RPBE//rev-vdW-DF2 run on O2* → 2 O* on O-precovered Ru(0001) (11.8 O/nm²), supercell area of 1.02 nm² (remark: any barrier to entering the layer is left out) finished: transition-state energy referenced to the vapor-phase reactant = 0.01 eV